Calculated properties

| Compound | Symmetry | System | Functional | Energy of substitution [eV] |
|---|---|---|---|---|
| LiZnBO3 | P-1 | Ge substituting for B (site 2 of 2), 1 in 8 | r²SCAN+D3(BJ)-ATM | 4.36 |